When AlAs (F-43m) with Mg on 1.56% of the Al sites (3.4×10²⁰ cm⁻³) (periodic array of neutral dopants, at the undoped r2SCAN lattice, no spin-orbit coupling) is calculated with DFT (r2SCAN) (remark: not checked against measurements), the rms hole–impurity matrix element times supercell volume at momentum transfer 0.48 Å⁻¹, 0.13 eV from the band edge is 41 eV Å³. When the 4H polytype of SiC (P6₃mc) in which indium occupies 0.781% of the carbon sites (3.8×10²⁰ dopants per cm³) (uncharged dopants in a regular array, each on a hexagonal site next to 4 silicon atoms, r2SCAN lattice as before doping, 3m symmetry at the dopant, SOC ignored) is calculated with LAK on r²SCAN geometries (remark: not checked against measurements; another form is close in energy, and other methods may prefer it), the rms hole–impurity matrix element times supercell volume at momentum transfer 0.31 Å⁻¹, 0.06 eV from the band edge is 76 eV Å³. We ran LAK on r²SCAN geometries on GaSb (F-43m) with Mg on 1.56% of the Ga sites (2.7×10²⁰ cm⁻³) (periodic array of neutral dopants, at the undoped r2SCAN+rVV10 lattice, no spin-orbit coupling) (remark: not checked against measurements) and found that its rms hole–impurity matrix element times supercell volume at momentum transfer 0.45 Å⁻¹, 0.22 eV from the band edge is 43 eV Å³. We ran LAK on r²SCAN geometries on GaAlAs2:Mg (P-4m2, [Mg] = 3.4×10²⁰ cm⁻³, 3.12% of Ga sites) (ordered alloy, neutral dopants in a periodic supercell, undoped r2SCAN lattice parameters, without SOC) (remark: not checked against measurements) and found that its rms hole–impurity matrix element times supercell volume at momentum transfer 0.48 Å⁻¹, 0.17 eV from the band edge is 36 eV Å³. When Be-substituted InSb (F-43m, 1.56% Be occupancy on the In site, 2.3×10²⁰ cm⁻³) (non-SOC calculation, ordered array of charge-neutral dopants, undoped r2SCAN+rVV10 cell parameters) is calculated with LAK on r²SCAN geometries (remark: not checked against measurements), the rms hole–impurity matrix element times supercell volume at momentum transfer 0.42 Å⁻¹, 0.18 eV from the band edge is 21 eV Å³. When Si_P-doped InAlP2 (P-4m2) at 6.25% site fraction, 1.4×10²¹ Si/cm³ (ordered alloy, neutral dopants in a periodic supercell, undoped r2SCAN lattice parameters, without SOC) is calculated with DFT (r2SCAN) (remark: not checked against measurements), the rms hole–impurity matrix element times supercell volume at momentum transfer 0.78 Å⁻¹, 0.21 eV from the band edge is 180 eV Å³. We ran LAK on r²SCAN geometries on CdTe (F-43m) with N on 1.56% of the Te sites (2.3×10²⁰ cm⁻³) (periodic array of neutral dopants, at the undoped r2SCAN+rVV10 lattice, no spin-orbit coupling) (remark: not checked against measurements) and found that its rms hole–impurity matrix element times supercell volume at momentum transfer 0.42 Å⁻¹, 0.12 eV from the band edge is 9 eV Å³. We ran DFT (r2SCAN) on AlSb (F-43m) with C on 1.56% of the Sb sites (2.7×10²⁰ cm⁻³) (periodic array of neutral dopants, at the undoped r2SCAN+rVV10 lattice, no spin-orbit coupling) (remark: not checked against measurements) and found that its rms hole–impurity matrix element times supercell volume at momentum transfer 0.44 Å⁻¹, 0.16 eV from the band edge is 13 eV Å³. We ran DFT (r2SCAN) on InAlP2:Cd (P-4m2, [Cd] = 6.8×10²⁰ cm⁻³, 6.25% of Al sites) (ordered alloy, neutral dopants in a periodic supercell, undoped r2SCAN lattice parameters, without SOC) (remark: not checked against measurements) and found that its rms hole–impurity matrix element times supercell volume at momentum transfer 0.55 Å⁻¹, 0.19 eV from the band edge is 67 eV Å³. We ran LAK on r²SCAN geometries on Si-substituted InSb (F-43m, 6.25% Si occupancy on the Sb site, 9.0×10²⁰ cm⁻³) (non-SOC calculation, ordered array of charge-neutral dopants, undoped r2SCAN+rVV10 cell parameters) (remark: not checked against measurements) and found that its rms hole–impurity matrix element times supercell volume at momentum transfer 0.68 Å⁻¹, 0.27 eV from the band edge is 30 eV Å³. When 4H-SiC (P63mc) with Tl on 2.78% of the C sites (1.3×10²¹ cm⁻³) (periodic array of neutral dopants, site beside 4 Si (hexagonal), at the undoped r2SCAN lattice, site symmetry 3m, no spin-orbit coupling) is calculated with LAK on r²SCAN geometries (remark: not checked against measurements; another form is close in energy, and other methods may prefer it), the rms hole–impurity matrix element times supercell volume at momentum transfer 0.79 Å⁻¹, 0.27 eV from the band edge is 81 eV Å³.